First-principles data

At the GGA-PBEsol level, substitutional Y on the Ba site in BaCa<sub>2</sub>Mg (space group C2/m, #12) (substituted fraction x = 1/8) shows a substitution energy of 0.3 eV.

At the rVV10 level, substitutional Cu on the S site (site 1 of 3) in hafnium trisulfide (space group P2<sub>1</sub>/m, #11) (substituted fraction x = 1/24) shows a substitution energy of 1.1 eV.

According to AM05, substitutional Se on the Cl site in BaCl<sub>2</sub>H<sub>2</sub>O<sub>7</sub> (space group C2/c, #15) (substituted fraction x = 1/4) (remark: doubtful: it includes the strain energy of another functional's geometry) has a substitution energy of -1.4 eV.

At the HSE level, substitutional Sr on the Mg site in magnesium aluminate spinel (space group Fd-3m, #227) (substituted fraction x = 1/8) (remark: doubtful: it includes the strain energy of another functional's geometry) shows a substitution energy of 2.2 eV.

At the GGA-PBEsol level, Ag substituting for Cd (site 1 of 3) in Mg2Cd3ZnS6 (space group P3m1) (1 in 12) shows a substitution energy of 2.0 eV.

At the r²SCAN level, substitutional Fe on the Cu site in CuPd<sub>2</sub> (space group I4/mmm, #139) (substituted fraction x = 1/9) (remark: doubtful) shows a substitution energy of -0.5 eV.

At the r²SCAN level, substitutional Hf on the Ti site in Bi<sub>4</sub>Ti (space group C2/c, #15) (substituted fraction x = 1/6) shows a substitution energy of 0.2 eV.

At the HSE level, substitutional Li on the Pd site in Cu<sub>3</sub>Pd<sub>2</sub> (space group C2/m, #12) (substituted fraction x = 1/12) shows a substitution energy of -0.2 eV.

According to GGA-PBEsol, substitutional Pd on the Au site in AuV<sub>5</sub> (space group Cmmm, #65) (substituted fraction x = 1/4) has a substitution energy of -0.3 eV.

According to r2SCAN+rVV10, substitutional Sn on the Bi site (next to 6 Te) in Bi<sub>4</sub>GeSTe<sub>6</sub> (space group P-3m1, #164) (substituted fraction x = 1/12) has a substitution energy of 0.2 eV.

At the LAK level, substitutional Zr on the Ti site in ordered inverse spinel magnesium orthotitanate (substituted fraction x = 1/4) (remark: doubtful: it includes the strain energy of another functional's geometry) shows a substitution energy of -0.3 eV.

At the GGA-PBEsol level, substitutional Pt on the Ni site (11-fold site) in MnNi<sub>5</sub>P (space group P4/mmm, #123) (substituted fraction x = 1/20) shows a substitution energy of 0.0 eV.

According to rev-vdW-DF2, substitutional Pb on the Mo site (next to 3 Mo, 1 Ti and 12 V) in Mo<sub>3</sub>TiV<sub>8</sub> (space group P3m1, #156) (substituted fraction x = 1/9) (remark: doubtful: it includes the strain energy of another functional's geometry) has a substitution energy of 1.3 eV.

At the GGA-PBEsol level, substitutional Sn on the S site (4-fold site) in silver aluminium sulfide (space group P3m1, #156) (substituted fraction x = 1/18) (remark: doubtful) shows a substitution energy of 3.7 eV.

At the vdW-DF-cx level, substitutional Y on the Nb site in diniobium carbide (space group P-3m1, #164) (substituted fraction x = 1/18) (remark: doubtful: it includes the strain energy of another functional's geometry) shows a substitution energy of 1.4 eV.

According to HSE, substitutional W on the Mo site in MoNb<sub>7</sub> (space group I4/mmm, #139) (substituted fraction x = 1/4) has a substitution energy of 0.2 eV.

At the r²SCAN level, substitutional H on the O site (site 1 of 3) in Mg<sub>5</sub>O<sub>6</sub>Zn (space group R32, #155) (substituted fraction x = 1/24) shows a substitution energy of 6.9 eV.

According to GGA-PBEsol, Br substituting for F (site 2 of 2) in Sr2ZnTe2F2 (space group P-4m2) (1 in 8) has a substitution energy of 3.8 eV.

At the DFT-LDA level, substitutional Br on the S site (site 4 of 4) in Pb<sub>6</sub>S<sub>4</sub>SeTe (space group Cm, #8) (substituted fraction x = 1/12) (remark: doubtful: it includes the strain energy of another functional's geometry) shows a substitution energy of -0.3 eV.

According to r2SCAN+rVV10, Zn substituting for Co in Mn6IrCo (space group P-6m2) (1 in 6) has a substitution energy of 0.0 eV.

According to DFT-LDA, substitutional Te on the Sb site in ordered InAs<sub>0.2</sub>Sb<sub>0.8</sub> (space group I-4, #82) (substituted fraction x = 1/12) (remark: doubtful: it includes the strain energy of another functional's geometry) has a substitution energy of -0.2 eV.

At the GGA-PBEsol level, substitutional Ti on the Nb site (next to 4 Nb and 12 V) in MoNb<sub>3</sub>V<sub>8</sub> (space group P3m1, #156) (substituted fraction x = 1/9) shows a substitution energy of 0.2 eV.

At the SevenNet-0 (machine-learned potential) level, Bi substituting for Sb (site 4 of 5) in In7PAsSb5 (space group P1) (1 in 10) shows a substitution energy of 0.3 eV.

At the GGA-PBEsol level, substitutional Cr on the Mo site in MoSi<sub>2</sub>Zr<sub>3</sub> (space group Pmc2<sub>1</sub>, #26) (substituted fraction x = 1/4) shows a substitution energy of 1.1 eV.